Relaxed structures from a DFT study of interstitial Au at the 90° Shockley partial in Si (Fd-3m)

They can include metastable forms and reference structures, such as a clean host or a free molecule. Learned potentials proposed many of the starting structures, and made any amorphous part.

The defect in the dipole's cell (AuSi576, net moment 1 μB), relaxed in r2SCAN:
577
Lattice="18.8602 -18.9094 0.0129 21.0645 18.9094 -0.0214 0 0 15.3992" pbc="T T T"
Si 19.652 -16.151 0.015
Si 21.839 -15.348 0.018
Si 15.079 -13 0.01
Si 21.746 -12.99 0.013
Si 17.3 -12.204 0.014
Si 23.93 -12.16 0.012
Si 10.554 -9.869 0.012
Si 17.268 -9.839 0.012
Si 23.905 -9.818 0.009
Si 19.493 -9.053 0.012
Si 19.523 -6.693 0.014
Si 26.132 -6.696 0.002
Si 8.264 -5.888 0.008
Si 15.07 -5.9 0.005
Si 21.752 -5.901 0.012
Si 28.346 -5.933 0.021
Si 28.394 -3.59 0.026
Si 15.164 -3.534 0.005
Si 21.854 -3.543 0.015
Si 3.692 -2.76 0.017
Si 17.436 -2.76 0.007
Si 24.09 -2.751 0.009
Si 17.719 -0.409 0.013
Si 1.105 0.397 0.026
Si 19.953 0.398 -0.004
Si 20.252 2.746 0.009
Si 34.027 2.697 0.002
Si 7.345 2.79 0.001
Si 13.74 2.895 0.018
Si 29.334 3.441 0.022
Si 22.503 3.544 0.011
Si 36.235 3.544 -0.002
Si 15.948 3.605 0.01
Si 29.365 5.833 0.007
Si 16.016 5.939 0.008
Si 22.617 5.902 0.006
Si 31.616 6.64 -0.009
Si 18.226 6.71 0.005
Si 24.862 6.677 0.01
Si 24.896 9.043 0.003
Si 11.645 9.07 -0.008
Si 18.253 9.054 0.002
Si 13.863 9.797 0.003
Si 20.46 9.849 -0.002
Si 27.132 9.823 0.012
Si 13.851 12.118 0.013
Si 20.43 12.203 -0.008
Si 27.109 12.199 0
Si 22.639 12.994 -0.007
Si 22.549 15.352 -0.011
Si 30.615 -2.88 0.113
Si 3.366 -0.4 0.078
Si 7.637 0.427 0.07
Si 13.337 0.614 0.267
Si 31.155 -0.618 0.497
Si 11.129 0.618 1.259
Si 33.315 -0.617 1.657
Si 11.72 -3.428 1.805
Si 10.577 2.87 1.762
Si 16.337 -16.148 1.935
Si 18.537 -15.345 1.94
Si 18.433 -12.988 1.936
Si 25.029 -12.959 1.923
Si 13.906 -12.257 1.934
Si 20.639 -12.196 1.936
Si 13.898 -9.865 1.927
Si 20.606 -9.841 1.934
Si 27.189 -9.819 1.908
Si 16.137 -9.065 1.938
Si 29.402 -9.086 1.931
Si 9.435 -9.047 1.939
Si 22.814 -9.038 1.936
Si 29.398 -6.764 1.941
Si 16.167 -6.689 1.941
Si 22.843 -6.688 1.936
Si 9.439 -6.642 1.928
Si 18.413 -5.911 1.938
Si 25.06 -5.902 1.93
Si 11.689 -5.828 1.868
Si 4.843 -3.538 1.946
Si 18.513 -3.548 1.942
Si 25.149 -3.55 1.936
Si 33.763 -2.905 1.906
Si 20.762 -2.756 1.934
Si 14.055 -2.704 1.909
Si 21.011 -0.403 1.912
Si 27.639 -0.426 1.94
Si 23.272 0.391 1.858
Si 37.738 0.403 1.9
Si 23.612 2.737 1.923
Si 4.084 2.759 1.932
Si 16.963 2.753 1.937
Si 32.749 3.389 1.915
Si 19.188 3.545 1.936
Si 25.91 3.489 1.923
Si 6.233 3.609 1.905
Si 12.71 3.732 1.923
Si 32.731 5.802 1.913
Si 19.297 5.899 1.929
Si 25.989 5.865 1.923
Si 12.736 6.04 1.931
Si 14.952 6.737 1.934
Si 21.522 6.696 1.929
Si 8.346 6.769 1.863
Si 28.271 9.02 1.935
Si 14.959 9.064 1.939
Si 21.559 9.056 1.925
Si 17.158 9.845 1.925
Si 23.784 9.844 1.925
Si 17.127 12.188 1.917
Si 23.762 12.208 1.921
Si 19.318 12.987 1.917
Si 25.986 13.004 1.924
Si 19.225 15.337 1.905
Si 21.41 16.141 1.91
Si 21.104 18.501 1.918
Si 31.619 -6.089 1.969
Si 31.626 -3.791 1.996
Si 27.37 -2.774 1.953
Si 7.064 -2.708 1.955
Si 14.521 -0.375 2.009
Si 4.492 0.413 1.999
Si 16.736 0.399 1.962
Si 30.402 2.665 1.99
Si 28.255 6.619 1.954
Si 6.803 -0.341 2.106
Si 29.869 0.356 2.137
Si 11.231 -0.344 3.463
Si 34.301 0.337 3.644
Si 9.471 3.687 3.697
Si 12.78 -9.036 3.844
Si 26.107 -9.046 3.84
Si 12.794 -6.637 3.823
Si 10.661 -2.652 3.753
Si 24.248 -0.398 3.809
Si 36.612 -0.412 3.776
Si 1.119 0.405 3.841
Si 26.46 0.39 3.785
Si 33.995 2.701 3.816
Si 13.683 2.782 3.828
Si 22.515 3.538 3.847
Si 36.221 3.525 3.83
Si 22.628 5.902 3.848
Si 9.454 6.011 3.765
Si 31.615 6.627 3.849
Si 24.875 6.681 3.845
Si 18.242 9.036 3.846
Si 24.913 9.056 3.844
Si 20.45 9.836 3.849
Si 20.421 12.192 3.842
Si 27.152 12.245 3.844
Si 22.628 12.983 3.843
Si 22.53 15.339 3.836
Si 18.126 16.146 3.828
Si 19.659 -16.145 3.866
Si 21.844 -15.339 3.868
Si 15.073 -13.015 3.854
Si 21.746 -12.987 3.861
Si 17.296 -12.217 3.859
Si 23.938 -12.184 3.857
Si 10.551 -9.877 3.859
Si 17.267 -9.851 3.857
Si 23.905 -9.838 3.857
Si 19.491 -9.063 3.858
Si 19.521 -6.703 3.857
Si 26.12 -6.71 3.855
Si 28.334 -5.954 3.864
Si 15.054 -5.874 3.864
Si 21.744 -5.907 3.857
Si 8.327 -5.81 3.862
Si 21.845 -3.551 3.855
Si 28.376 -3.619 3.878
Si 34.835 -3.614 3.86
Si 15.124 -3.497 3.87
Si 8.315 -3.394 3.853
Si 30.601 -2.921 3.912
Si 3.665 -2.769 3.861
Si 24.072 -2.76 3.855
Si 17.416 -2.747 3.868
Si 31.027 -0.63 3.912
Si 3.348 -0.407 3.867
Si 17.706 -0.397 3.923
Si 13.426 0.424 3.901
Si 19.971 0.395 3.875
Si 20.264 2.745 3.857
Si 26.981 2.702 3.888
Si 7.299 2.893 3.857
Si 15.9 3.551 3.858
Si 29.364 5.802 3.907
Si 15.995 5.902 3.857
Si 18.21 6.686 3.852
Si 11.645 6.778 3.852
Si 11.643 9.098 3.858
Si 13.864 9.814 3.874
Si 27.154 9.852 3.851
Si 13.852 12.135 3.896
Si 16.031 12.953 3.851
Si 29.333 3.395 3.962
Si 7.711 0.604 4.122
Si 9.911 0.608 5.125
Au 29.354 -0.218 5.564
Si 10.448 2.853 5.628
Si 11.71 -3.44 5.738
Si 33.544 -0.441 5.7
Si 37.727 0.394 5.705
Si 8.362 6.756 5.714
Si 21.128 18.509 5.742
Si 16.311 -16.16 5.783
Si 18.518 -15.36 5.79
Si 18.419 -13.003 5.788
Si 25.03 -12.94 5.795
Si 13.958 -12.2 5.78
Si 20.626 -12.214 5.788
Si 20.585 -9.862 5.786
Si 13.924 -9.828 5.768
Si 27.202 -9.819 5.759
Si 9.432 -9.056 5.786
Si 22.79 -9.073 5.781
Si 16.158 -9.047 5.78
Si 29.404 -9.049 5.789
Si 9.437 -6.654 5.783
Si 16.183 -6.682 5.778
Si 22.797 -6.734 5.785
Si 29.405 -6.722 5.798
Si 25.002 -5.974 5.78
Si 31.615 -5.996 5.833
Si 18.426 -5.908 5.782
Si 11.683 -5.838 5.762
Si 25.05 -3.653 5.789
Si 4.827 -3.556 5.777
Si 18.528 -3.55 5.781
Si 27.244 -2.921 5.8
Si 20.775 -2.754 5.782
Si 33.741 -2.811 5.777
Si 7.034 -2.712 5.768
Si 14.015 -2.699 5.819
Si 27.097 -0.628 5.76
Si 21.037 -0.403 5.791
Si 4.33 0.408 5.818
Si 16.576 0.404 5.848
Si 23.268 0.405 5.778
Si 16.95 2.745 5.785
Si 4.088 2.773 5.781
Si 23.585 2.751 5.785
Si 19.184 3.536 5.779
Si 25.859 3.529 5.786
Si 32.889 3.529 5.78
Si 6.242 3.633 5.8
Si 12.66 3.586 5.755
Si 12.706 5.931 5.761
Si 19.296 5.895 5.776
Si 25.97 5.893 5.782
Si 32.804 5.895 5.769
Si 14.92 6.692 5.782
Si 21.524 6.686 5.774
Si 28.231 6.65 5.801
Si 14.944 9.03 5.793
Si 21.559 9.046 5.771
Si 28.262 9.038 5.782
Si 17.151 9.814 5.772
Si 23.785 9.831 5.771
Si 17.131 12.156 5.763
Si 23.757 12.196 5.765
Si 19.316 12.985 5.765
Si 25.979 12.989 5.766
Si 19.23 15.342 5.757
Si 21.418 16.145 5.762
Si 31.609 -3.673 5.869
Si 6.536 -0.376 5.88
Si 14.256 -0.337 5.948
Si 30.667 2.716 5.885
Si 31.478 0.486 6.29
Si 9.817 -0.375 7.308
Si 10.411 -2.684 7.595
Si 34.587 0.365 7.625
Si 9.468 3.679 7.586
Si 9.446 6.002 7.64
Si 19.653 -16.151 7.715
Si 21.839 -15.348 7.717
Si 15.081 -13 7.712
Si 21.747 -12.99 7.712
Si 17.301 -12.206 7.715
Si 23.93 -12.159 7.712
Si 10.55 -9.875 7.713
Si 17.265 -9.841 7.712
Si 23.905 -9.817 7.709
Si 12.787 -9.059 7.695
Si 19.489 -9.057 7.712
Si 26.113 -9.033 7.686
Si 12.814 -6.673 7.674
Si 19.513 -6.698 7.714
Si 26.132 -6.693 7.702
Si 8.264 -5.888 7.707
Si 15.069 -5.901 7.705
Si 21.738 -5.91 7.713
Si 28.346 -5.917 7.721
Si 21.832 -3.552 7.718
Si 28.392 -3.567 7.738
Si 34.838 -3.639 7.683
Si 8.19 -3.514 7.696
Si 15.164 -3.534 7.705
Si 3.691 -2.759 7.715
Si 17.437 -2.762 7.707
Si 24.058 -2.761 7.714
Si 17.724 -0.411 7.715
Si 24.257 -0.4 7.741
Si 36.785 -0.414 7.676
Si 1.108 0.397 7.727
Si 19.958 0.396 7.703
Si 26.485 0.389 7.732
Si 20.251 2.744 7.71
Si 26.976 2.709 7.693
Si 34.035 2.696 7.709
Si 7.345 2.791 7.7
Si 13.743 2.893 7.716
Si 29.318 3.41 7.741
Si 22.5 3.542 7.712
Si 36.241 3.545 7.702
Si 15.952 3.601 7.707
Si 29.356 5.813 7.715
Si 16.018 5.936 7.707
Si 22.616 5.9 7.706
Si 31.61 6.631 7.694
Si 11.649 6.747 7.679
Si 18.228 6.708 7.702
Si 24.861 6.677 7.71
Si 24.895 9.043 7.702
Si 11.648 9.071 7.684
Si 18.254 9.054 7.7
Si 13.857 9.824 7.716
Si 20.462 9.846 7.695
Si 27.132 9.821 7.709
Si 13.84 12.157 7.744
Si 20.431 12.201 7.69
Si 27.109 12.198 7.697
Si 16.036 12.936 7.682
Si 22.64 12.992 7.691
Si 22.549 15.351 7.688
Si 18.133 16.129 7.687
Si 30.613 -2.824 7.818
Si 3.368 -0.399 7.778
Si 7.635 0.428 7.769
Si 13.344 0.612 7.964
Si 31.204 -0.603 8.401
Si 11.132 0.617 8.954
Si 33.398 -0.616 9.381
Si 11.72 -3.428 9.505
Si 10.579 2.869 9.459
Si 16.343 -16.147 9.639
Si 18.541 -15.344 9.642
Si 18.434 -12.989 9.637
Si 25.03 -12.959 9.622
Si 13.902 -12.262 9.634
Si 20.639 -12.198 9.636
Si 13.895 -9.869 9.627
Si 20.603 -9.843 9.633
Si 27.192 -9.818 9.606
Si 16.134 -9.068 9.639
Si 29.409 -9.092 9.622
Si 9.434 -9.047 9.639
Si 22.81 -9.043 9.635
Si 29.405 -6.773 9.628
Si 16.163 -6.692 9.642
Si 22.834 -6.693 9.635
Si 9.438 -6.642 9.627
Si 18.408 -5.914 9.641
Si 25.049 -5.91 9.628
Si 11.689 -5.828 9.568
Si 18.504 -3.551 9.647
Si 25.129 -3.559 9.634
Si 4.843 -3.538 9.644
Si 33.768 -2.912 9.622
Si 20.75 -2.759 9.643
Si 14.055 -2.704 9.61
Si 27.569 -0.431 9.615
Si 37.761 0.407 9.619
Si 16.964 2.749 9.637
Si 23.592 2.744 9.637
Si 4.085 2.759 9.632
Si 32.739 3.373 9.621
Si 19.188 3.544 9.637
Si 25.889 3.508 9.641
Si 6.234 3.608 9.604
Si 12.712 3.732 9.62
Si 32.725 5.79 9.615
Si 19.298 5.899 9.629
Si 25.979 5.878 9.634
Si 12.737 6.04 9.627
Si 14.953 6.735 9.63
Si 21.522 6.696 9.63
Si 8.347 6.769 9.561
Si 28.269 9.024 9.633
Si 14.961 9.062 9.636
Si 21.56 9.055 9.624
Si 17.16 9.843 9.624
Si 23.784 9.844 9.625
Si 17.131 12.185 9.62
Si 23.763 12.208 9.62
Si 19.323 12.983 9.618
Si 25.986 13.005 9.622
Si 19.234 15.332 9.611
Si 21.416 16.14 9.613
Si 21.12 18.501 9.627
Si 31.6 -6.012 9.701
Si 31.583 -3.687 9.748
Si 27.345 -2.787 9.662
Si 7.065 -2.708 9.653
Si 14.522 -0.375 9.711
Si 20.96 -0.402 9.659
Si 4.493 0.413 9.7
Si 16.739 0.396 9.665
Si 23.192 0.404 9.65
Si 30.381 2.641 9.722
Si 28.248 6.624 9.655
Si 6.803 -0.341 9.806
Si 29.786 0.339 9.986
Si 11.23 -0.343 11.16
Si 34.32 0.339 11.367
Si 9.472 3.685 11.395
Si 26.094 -9.068 11.539
Si 12.779 -9.038 11.544
Si 12.792 -6.638 11.524
Si 10.66 -2.651 11.452
Si 24.277 -0.405 11.547
Si 36.615 -0.419 11.479
Si 1.127 0.405 11.55
Si 26.504 0.366 11.52
Si 34.003 2.699 11.518
Si 13.682 2.783 11.527
Si 36.224 3.531 11.53
Si 9.454 6.009 11.463
Si 31.612 6.627 11.548
Si 11.646 6.775 11.549
Si 18.244 9.035 11.546
Si 24.911 9.063 11.548
Si 20.452 9.835 11.549
Si 20.425 12.19 11.543
Si 27.151 12.249 11.542
Si 22.631 12.982 11.543
Si 22.535 15.338 11.538
Si 18.127 16.14 11.53
Si 19.661 -16.147 11.567
Si 21.844 -15.342 11.569
Si 15.074 -13.013 11.554
Si 21.743 -12.992 11.562
Si 17.297 -12.215 11.559
Si 23.933 -12.193 11.557
Si 10.551 -9.878 11.559
Si 17.267 -9.851 11.558
Si 23.895 -9.851 11.556
Si 19.492 -9.062 11.558
Si 19.522 -6.703 11.559
Si 26.095 -6.741 11.551
Si 28.31 -6.039 11.55
Si 15.052 -5.875 11.565
Si 21.746 -5.907 11.559
Si 8.326 -5.808 11.561
Si 28.33 -3.732 11.561
Si 21.843 -3.552 11.559
Si 34.837 -3.623 11.571
Si 15.121 -3.498 11.573
Si 8.315 -3.393 11.552
Si 3.669 -2.769 11.562
Si 24.069 -2.759 11.557
Si 17.41 -2.748 11.574
Si 3.354 -0.408 11.571
Si 17.685 -0.396 11.642
Si 13.423 0.425 11.601
Si 19.941 0.399 11.61
Si 20.257 2.748 11.565
Si 26.978 2.697 11.585
Si 7.3 2.892 11.556
Si 15.9 3.548 11.555
Si 22.507 3.547 11.561
Si 29.356 5.819 11.608
Si 15.996 5.897 11.552
Si 22.623 5.909 11.555
Si 18.21 6.685 11.551
Si 24.87 6.691 11.554
Si 11.643 9.094 11.554
Si 13.863 9.811 11.566
Si 27.153 9.858 11.55
Si 13.851 12.133 11.587
Si 16.032 12.947 11.554
Si 30.469 -2.876 11.686
Si 29.32 3.422 11.668
Si 7.711 0.603 11.822
Si 29.894 -0.627 12.184
Si 9.912 0.608 12.825
Si 27.701 -0.612 13.258
Si 10.448 2.852 13.328
Si 11.708 -3.44 13.438
Si 33.458 -0.433 13.376
Si 37.719 0.393 13.407
Si 8.361 6.75 13.413
Si 21.123 18.508 13.443
Si 16.312 -16.158 13.481
Si 18.519 -15.358 13.489
Si 18.421 -12.999 13.487
Si 25.029 -12.943 13.496
Si 13.948 -12.21 13.479
Si 20.629 -12.208 13.487
Si 20.593 -9.853 13.486
Si 13.92 -9.834 13.468
Si 27.199 -9.826 13.459
Si 9.432 -9.053 13.485
Si 16.155 -9.051 13.48
Si 22.8 -9.059 13.48
Si 29.405 -9.064 13.49
Si 9.436 -6.652 13.483
Si 16.182 -6.684 13.479
Si 22.82 -6.713 13.484
Si 29.403 -6.742 13.496
Si 31.612 -6.012 13.517
Si 18.427 -5.909 13.483
Si 25.031 -5.942 13.478
Si 11.682 -5.837 13.461
Si 4.829 -3.556 13.478
Si 18.528 -3.55 13.484
Si 25.091 -3.606 13.484
Si 27.303 -2.896 13.471
Si 20.778 -2.753 13.487
Si 33.717 -2.8 13.464
Si 7.036 -2.712 13.469
Si 14.011 -2.698 13.52
Si 21.052 -0.403 13.503
Si 4.334 0.407 13.521
Si 23.294 0.402 13.494
Si 16.944 2.747 13.488
Si 4.089 2.772 13.481
Si 23.594 2.752 13.488
Si 19.178 3.541 13.484
Si 25.87 3.526 13.49
Si 32.869 3.503 13.475
Si 6.243 3.631 13.5
Si 12.658 3.587 13.455
Si 12.704 5.932 13.462
Si 19.293 5.899 13.479
Si 25.972 5.893 13.483
Si 32.792 5.876 13.467
Si 14.921 6.683 13.475
Si 21.52 6.691 13.479
Si 28.228 6.666 13.501
Si 14.948 9.018 13.48
Si 21.558 9.05 13.474
Si 28.26 9.049 13.482
Si 17.152 9.811 13.471
Si 23.783 9.835 13.474
Si 17.134 12.152 13.464
Si 23.758 12.198 13.467
Si 19.317 12.984 13.464
Si 25.979 12.989 13.468
Si 19.234 15.341 13.456
Si 21.42 16.144 13.461
Si 31.59 -3.691 13.552
Si 6.538 -0.377 13.582
Si 16.556 0.407 13.556
Si 30.642 2.679 13.564
Si 14.243 -0.335 13.652
Si 31.27 0.371 13.757
Si 9.819 -0.375 15.008
Si 10.411 -2.684 15.296
Si 26.783 0.331 15.287
Si 34.519 0.357 15.296
Si 9.468 3.677 15.287
Si 9.445 6 15.341
Si 12.789 -9.056 15.394
Si 26.111 -9.036 15.385
Si 12.816 -6.671 15.373
Si 34.828 -3.633 15.365
Si 8.19 -3.514 15.397
Si 24.448 -0.409 15.36
Si 36.735 -0.414 15.359
Si 27.025 2.694 15.375
Si 11.647 6.746 15.383
Si 16.033 12.938 15.376
Si 18.123 16.131 15.376
